| Crystal | Symmetry | Functional | Real part of the relative permittivity at 633 nm | Imaginary permittivity ε″ at 633 nm |
|---|---|---|---|---|
| orthorhombic La3CO2 | Fddd | r²SCAN | 1.9 | 4.4 |
| Ta5NbW4 | P4/mmm | r²SCAN | -3.0 | 16 |
| Sc5AsSe4 | Immm | r²SCAN | -0.54 | 2.6 |
| tetragonal Ca2Ir3InGa4 intermetallic | P-4m2 | r²SCAN | -8.1 | 16 |
| Y3MgC3 | Pmma | r²SCAN+rVV10 | 0.96 | 7.5 |
| tetragonal ordered Ca3Ga0.5Al0.5 | I4/mmm | r²SCAN | -8.9 | 5.6 |
| Ca3Pd3Pt | Cmcm | r²SCAN | -1.5 | 16 |
| Fe3Ni | P4/mmm | r²SCAN | -1.9 | 23 |
| Nb3W4Cr | P4/mmm | r²SCAN | -4.2 | 28 |
| hexagonal Y3ZrBi5 intermetallic | P63/mcm | r²SCAN+rVV10 | 7.5 | 27 |
| orthorhombic ordered Sr0.5Ca0.5Zn5 | Pmmm | r²SCAN | -5.2 | 26 |
| tetragonal BaCa2YPt intermetallic | P4/mmm | r²SCAN | -2.3 | 12 |
| tetragonal uranium ruthenium antimonide URuSb2 | P4/nmm | r²SCAN | -2.5 | 25 |
| hexagonal yttrium zirconium iridium telluride Y3Zr3IrTe2 | P-62m | r²SCAN | -0.97 | 14 |
| monoclinic calcium palladium silicide Ca3Pd4Si2 | C2/m | r²SCAN | -2.8 | 11 |
| hexagonal ordered Sr0.5Ca0.5Au2 | P6/mmm | r²SCAN | -4.8 | 12 |
| orthorhombic yttrium tungsten boride YW3B4 | Pmm2 | r²SCAN | 9.3 | 29 |
| cubic Na2CdPb intermetallic | F-43m | r²SCAN | 25 | 33 |
| BaCaMg10 | Pmmm | r²SCAN | -18 | 16 |
| La4B3C4 | P2/m | r²SCAN | 3.0 | 7.4 |
| YIn2F4 | I4/mmm | r²SCAN | -5.4 | 1.5 |
| orthorhombic tantalum niobium carbide TaNb2C2 | Immm | r²SCAN | 5.8 | 22 |
| orthorhombic Sr2Ir2Al intermetallic | Immm | r²SCAN | -0.34 | 16 |
| tetragonal Ti2Al3 intermetallic | P4/m | r²SCAN | 0.72 | 20 |